First-principles data

r2SCAN+rVV10 gives CsAcMnTe3 in P21/m an energy above the hull (EAH) of 43 meV per atom, an E_coh of 3.96 eV per atom, a ρ of 5.18 g/cm3 and a formation energy with SOC of -1.356 eV per atom.
DFT (r2SCAN) gives trigonal Zn2MgBaSi2 in P-3m1 a 5p orbital population per Ba atom (occupied states) of 6.0, an occupied Ba 5p band center relative to the Fermi level of -13.76 eV, a 3d orbital population per Zn atom (occupied states) of 10, an occupied Zn 3d band center relative to the Fermi level of -7.90 eV, a 3p orbital population per Si atom (occupied states) of 4.2 and an occupied Si 3p band center relative to the Fermi level of -2.65 eV.
r2SCAN+U predicts that triclinic Nb2Cr3Mn3O16 in P1 has a band gap pressure coefficient of -17.2 meV/GPa, a theoretical band-gap deformation potential dE_g/d ln V of 2.24 eV, a theoretical V(∂E_g^dir/∂V) of 2.46 eV, a d ln M/d ln V of 0.44 and a bulk modulus −V(∂P/∂V) of 131 GPa.
r2SCAN+SOC predicts that monoclinic Ga2GeCl8 in C2/m has a magnitude of the valence-band spin splitting of 0.00 meV, a linear spin-splitting coefficient for holes of 0.00 eV Å, a conduction-band spin splitting of 0.00 meV and a coefficient α of the linear-in-k spin splitting in the conduction band of 0.00 eV Å.
DFT (r2SCAN) gives orthorhombic Mo6W5Ta in Immm a C11 of 463 GPa, a C12 of 176 GPa, a C13 of 224 GPa, a C22 of 515 GPa, a C23 of 173 GPa and a C33 of 465 GPa.
DFT (r2SCAN) gives monoclinic Ga2In5Mg5 in C2/m a plasma frequency of 6.75 eV, a root mean square (RMS) electron velocity on the Fermi surface of 10.1 ×10⁵ m/s, a ρ·λ of 11.6 ×10⁻¹⁶ Ω m², a minimum plasma frequency of 6.26 eV, a Drude plasma energy (maximum over directions) of 7.05 eV and an electrical resistivity times electron mean free path (ρ·λ) for transport along the best axis of 10.8 ×10⁻¹⁶ Ω m².
hybrid DFT (HSE06) predicts that monoclinic HgCaK2F6 in P2_1/c has a theoretical E_g^dir of 5.57 eV, a theoretical E_g (with SOC) of 5.20 eV and a theoretical smallest direct gap including spin–orbit coupling (SOC) of 5.44 eV.
DFT (r2SCAN) predicts that Ni2PtZn4 in I4/mmm has a plasma frequency of 4.58 eV, a root mean square (RMS) electron velocity on the Fermi surface of 5.68 ×10⁵ m/s, a ρ·λ of 15.3 ×10⁻¹⁶ Ω m², a minimum plasma frequency of 3.82 eV, a Drude plasma energy (maximum over directions) of 5.81 eV and an electrical resistivity times electron mean free path (ρ·λ) for transport along the best axis of 9.91 ×10⁻¹⁶ Ω m².
DFT (r2SCAN) predicts that tetragonal Hg2BaNa6 in P4/mmm has an imaginary dielectric function ε_2 (interband only) at 3 eV of 0.99 and an imaginary dielectric function ε_2 (interband only) at 5 eV of 1.4.
r2SCAN+rVV10 predicts that tetragonal Bi3Sr4Ba2F2 in I4/mmm has a plasma frequency of 1.49 eV, a root mean square (RMS) electron velocity on the Fermi surface of 2.38 ×10⁵ m/s, a ρ·λ of 59.8 ×10⁻¹⁶ Ω m², a minimum plasma frequency of 0.47 eV, a Drude plasma energy (maximum over directions) of 1.80 eV and an electrical resistivity times electron mean free path (ρ·λ) for transport along the best axis of 41.3 ×10⁻¹⁶ Ω m².
DFT (r2SCAN) gives monoclinic AlMnLa2S6 in P2_1/c a formation energy from the elements of -1.79 eV per atom.
DFT (r2SCAN) gives Cu2AsSe3 in Fdd2 an occupied Se 4p band center relative to the Fermi level of -3.53 eV.
DFT (r2SCAN) gives monoclinic W3V2Nb in C2/m an unscreened Drude plasma energy of 5.99 eV, a smallest principal value of unscreened ħω_p of 5.49 eV, a lowest plasmon energy ħω_pl of 15.43 eV, a localized surface plasmon resonance quality factor −ε_1/ε_2 at 633 nm of 0.06, an absorptance averaged over the solar spectrum in the opaque limit of 35 % and a T_lum (film thickness 10 nm) of 18 %.
DFT (r2SCAN) gives BaCu2P2S6 in P-1 a magnitude of C_Q(Cu) of 14.9 MHz, a max. NQR freq. (Cu) of 7.88 MHz, a zz component of the P electric-field-gradient tensor in its principal axis system of -1.14 ×10²¹ V/m² and an EFG asymmetry parameter η at the P site of 0.94.
DFT (r2SCAN) gives tetragonal Ru2TiY in P4/mmm an atomic volume of 16.8 Å^3/atom.
r2SCAN shifted to the HSE06 gap gives tetragonal AuPdAgF6 in P4_2nm a refractive index extrapolated to infinite wavelength of 3.04, an optical dielectric constant of 9.26, an optical constant n at 589 nm of 2.25, a birefringence Δn at long wavelengths of 0.450, an optical birefringence at 589 nm of 1.165 and a direct absorption onset at α = 1 μm⁻¹ of 1.27 eV.
r2SCAN+rVV10 gives tetragonal Ba2TeF2 in I4/mmm an effective mass of holes in the a–b plane of 0.58 m_e.
r2SCAN+U gives rhombohedral UAgF6 in R-3 a formation energy from the elements of -3.12 eV per atom.
DFT (r2SCAN) predicts that AgPS3 in C2/m has a m_h* (10° from a) of 1.1 m_e, a hole eff. mass (10° from ab-plane normal) of 3.1 m_e and a hole effective mass along b of 4.2 m_e.
DFT (r2SCAN) gives orthorhombic Au3RhLa2 in Pmm2 a zz component of the Rh electric-field-gradient tensor in its principal axis system of -13.6 ×10²¹ V/m² and an EFG asymmetry parameter η at the Rh site of 0.42.
DFT (r2SCAN) gives monoclinic Zr2SeS2 in C2/m a plasma frequency of 3.59 eV, a root mean square (RMS) electron velocity on the Fermi surface of 4.72 ×10⁵ m/s, a ρ·λ of 19.2 ×10⁻¹⁶ Ω m², a minimum plasma frequency of 2.93 eV, a Drude plasma energy (maximum over directions) of 4.01 eV and an electrical resistivity times electron mean free path (ρ·λ) for transport along the best axis of 15.8 ×10⁻¹⁶ Ω m².
r2SCAN+U gives cubic FeZnSr2O6 in Fm-3m a L* (CIELAB colour) of 65, a CIELAB red-green coordinate a* of 2, a CIELAB yellow-blue coordinate b* of 12 and a chroma (C*_ab) of 12.
DFT (r2SCAN) predicts that Pt9AuGa2 in P4/mmm has a 4p orbital population per Ga atom (occupied states) of 2.1 and an occupied Ga 4p band center relative to the Fermi level of -5.03 eV.
DFT (r2SCAN) predicts that tetragonal Co8Si in I4/mmm has an unscreened Drude plasma energy of 5.35 eV, a smallest principal value of unscreened ħω_p of 5.09 eV, a lowest plasmon energy ħω_pl of 15.19 eV, a localized surface plasmon resonance quality factor −ε_1/ε_2 at 633 nm of 0.43, an absorptance averaged over the solar spectrum in the opaque limit of 31 % and a T_lum (film thickness 10 nm) of 20 %.
DFT (r2SCAN) predicts that Y2Ni2Ag in Cmmm has an imaginary dielectric function ε_2 (interband only) at 3 eV of 11 and an imaginary dielectric function ε_2 (interband only) at 5 eV of 4.5.
DFT (r2SCAN) gives Au2Sb in C2/m a plasma frequency of 5.59 eV, a root mean square (RMS) electron velocity on the Fermi surface of 8.51 ×10⁵ m/s, a ρ·λ of 14.1 ×10⁻¹⁶ Ω m², a minimum plasma frequency of 4.71 eV, a Drude plasma energy (maximum over directions) of 6.04 eV and an electrical resistivity times electron mean free path (ρ·λ) for transport along the best axis of 12.4 ×10⁻¹⁶ Ω m².
r2SCAN+rVV10 predicts that tetragonal TiRb2I2Cl4 in I4/mmm has an energy separation ΔE to the next valence band of 0.00 eV.
r2SCAN+rVV10 predicts that monoclinic CuTe2Br in P2_1/c has a 4p orbital population per Br atom (occupied states) of 5.6 and a centroid of the occupied Br 4p PDOS (E_VBM = 0) of -3.01 eV.
r2SCAN+rVV10 predicts that rhombohedral UHo3Tl3S8 in R-3m has a formation energy from the elements of -1.73 eV per atom.
DFT (r2SCAN) gives Mg3MnCo8 in R3m a C11 of 222 GPa, a C12 of 87.7 GPa, a C13 of 90.2 GPa, a C33 of 232 GPa, a C44 of 56.2 GPa and a C14 of -14.4 GPa.
DFT (r2SCAN) gives monoclinic Ru2Ca3Ge4 in C2/m a plasma frequency of 2.79 eV, a root mean square (RMS) electron velocity on the Fermi surface of 3.79 ×10⁵ m/s, a ρ·λ of 25.4 ×10⁻¹⁶ Ω m², a minimum plasma frequency of 1.80 eV, a Drude plasma energy (maximum over directions) of 3.40 eV and an electrical resistivity times electron mean free path (ρ·λ) for transport along the best axis of 17.8 ×10⁻¹⁶ Ω m².
DFT (r2SCAN) predicts that tetragonal Cu4PdCa2Ge3 in P-4m2 has an unscreened Drude plasma energy of 4.86 eV, a smallest principal value of unscreened ħω_p of 2.70 eV, a lowest plasmon energy ħω_pl of 13.84 eV, a localized surface plasmon resonance quality factor −ε_1/ε_2 at 633 nm of 0.74, an absorptance averaged over the solar spectrum in the opaque limit of 35 % and a T_lum (film thickness 10 nm) of 39 %.